With hybrid DFT (HSE06), we obtain for P<sub>O</sub> (6-fold site) in orthorhombic CoLa<sub>2</sub>O<sub>4</sub> (1 in 16) a density of electronic states g(E) within roughly 0.4 eV on either side of the Fermi level of 0.001 states/eV per atom and a maximum local spin moment of 2.643 μ_B. Calculations on the (010) Mo<sub>3</sub>Nb<sub>2</sub>Ti surface in Amm2 (9.1 Å film) with hybrid DFT (HSE06) (remark: doubtful: it includes the strain energy of another functional's geometry) yield a surface energy of 2.61 J/m². With DFT (r2SCAN), we obtain for neutral V<sub>Co</sub> (next to 4 Ag, 6 Co and 2 Ni) in AgNi<sub>3</sub>Co<sub>4</sub> in P2/m (32-atom cell, from the pure elements) a formation enthalpy of 0.57 eV. Calculations on Y<sub>La</sub> in orthorhombic lanthanum gallate in Pnma (1 in 8) with hybrid DFT (HSE06) yield a calculated maximum gap around the Fermi energy of 5.449 eV and a calculated HOMO-LUMO energy gap ΔE<sub>HL</sub> of 5.449 eV. Measurements on undoped LaGaO3 (orthorhombic perovskite, Pnma) find a band gap of 4.4 eV. Calculations on the (11-20) surface of ZnMoF6 in R-3 (10.4 Å film) with r2SCAN+rVV10 yield a net magnetic moment μ of 0.25 μB/atom. Calculations on a Na dopant on a Co site in TaCo₂ in Fd-3m (1 of 16 replaced) with hybrid DFT (HSE06) yield a density of electronic states g(E) within roughly 0.4 eV on either side of the Fermi level of 0.513 states/eV per atom, a spin polarization P close to the Fermi level of 21.79 %, a net μ<sub>spin</sub> per cell of 30.12 μ_B and a maximum local spin moment of 2.017 μ_B. Calculations on In<sub>2</sub>Eu in Imma with DFT (r2SCAN) yield a net magnetic moment μ of 2.40 μB/atom. Calculations on Ga<sub>3</sub>NP<sub>2</sub> in I-4m2 with HSEsol yield a lowest photon energy hν with α ≥ 10 μm⁻¹ of 2.619 eV, a reflectivity at 589 nm of 27.30 %, a n(589 nm) of 3.179, an extinction coefficient k at 589 nm of 0.167, a n(193 nm) of 2.536 and an extinction coefficient k at 193 nm of 2.891. With hybrid DFT (HSE06), we obtain for Ca<sub>2</sub>CdSbBi in Cmc2<sub>1</sub> a calculated minimum direct band gap of 0.566 eV and a hole effective mass (harmonic mean over directions) of 0.124 m0. Calculations on the (110) CoIr<sub>3</sub>Si<sub>2</sub> surface in Pmc2<sub>1</sub> (10.4 Å film) with hybrid DFT (HSE06) (remark: doubtful) yield a WF of 4.99 eV. Calculations on ordered Si<sub>0.5</sub>Ge<sub>1.5</sub>C<sub>3</sub> in Cm with optB86b-vdW (remark: doubtful: it includes the strain energy of another functional's geometry) yield a formation enthalpy of 0.51 eV/atom. Calculations on neutral Ti<sub>In</sub> in InWTi<sub>2</sub> in P4/mmm (32-atom cell, from the pure elements) with hybrid DFT (HSE06) (remark: doubtful: it includes the strain energy of another functional's geometry) yield a formation enthalpy of 1.21 eV. With DFT (r2SCAN), we obtain for neutral Pd<sub>Sn</sub> in SnPd<sub>2</sub>Ca in Pmmn (32-atom cell, from the pure elements) a formation enthalpy of 1.23 eV. Calculations on In<sub>8</sub>Se in I4/mmm with DFT (PBEsol) yield a volume per atom of 25.4 A^3/atom. With MACE-MPA-0 (machine-learned potential), we obtain for the (100) FeKAs surface in P4/nmm (3.8 Å film) a surface energy of 0.44 J/m². With DFT (PBEsol), we obtain for Li<sub>Cu</sub> in SnCuHf in P31m (1 in 9) a ΔE<sub>sub</sub> of -0.43 eV. With hybrid DFT (HSE06), we obtain for a (10-10)-oriented film of In<sub>3</sub>Cu<sub>2</sub>RhMg<sub>3</sub> (about 13 Å thick (on the ordered crystal's own axes), with Cd for the outermost In) a calculated band gap E<sub>g</sub> of 0.00 eV. With hybrid DFT (HSE06), we obtain for Cr<sub>Al</sub> (4-fold site) in Al<sub>4</sub>Bi<sub>2</sub>O<sub>9</sub> in Pbam (1 in 8) a calculated maximum gap around the Fermi energy of 2.628 eV, a calculated HOMO-LUMO energy gap ΔE<sub>HL</sub> of 2.628 eV, a net μ<sub>spin</sub> per cell of 3 μ_B and a maximum local spin moment of 2.425 μ_B. With DFT (PBEsol), we obtain for W substituting for Ga in Ti2GaN in P63/mmc (1 in 8) a ΔE<sub>sub</sub> of 2.24 eV. With DFT (r2SCAN), we obtain for Si substituting for Al in AuAl in I4/mcm (1 in 16) a density of electronic states g(E) within roughly 0.4 eV on either side of the Fermi level of 0.243 states/eV per atom. Calculations on CoZrHfSi<sub>2</sub> in C2/m with hybrid DFT (HSE06) yield a density of electronic states g(E) within roughly 0.4 eV on either side of the Fermi level of 0.444 states/eV per atom. Calculations on a (100)-oriented film of Pt<sub>5</sub>Rh (about 10 Å thick) with hybrid DFT (HSE06) yield a calculated band gap E<sub>g</sub> of 0.00 eV. With TM, we obtain for LaZrNi4Ga2 in P-6m2 a density of electronic states g(E) within roughly 0.4 eV on either side of the Fermi level of 0.693 states/eV per atom. Calculations on the (010) Mo<sub>4</sub>WNb surface in Cmm2 (6.7 Å film) with r2SCAN+SOC yield a density of electronic states g(E) within roughly 0.2 eV on either side of the Fermi level of 0.854 states/eV per atom.